First-principles data

With LAK on r2SCAN geometries, we obtain for an O atom (bonded to 3 In and 1 Zn; 3.30 Å from the defect) at interstitial H (charge -1; as a hydroxyl; nearest metals Zn at 2.3 Å, In at 2.5 Å, In at 2.6 Å, In at 2.7 Å and In at 2.9 Å) in amorphous InGaZnO₄ generated with a cooling rate of 270 K/ps (remark: such values missed their lab check; a learned potential made the glass; metals trap two of the electrons, and in HSE06 such forms are almost never as stable as charge +1) a C_Q (e²qQ/h) of ¹⁷O of -2.41 MHz.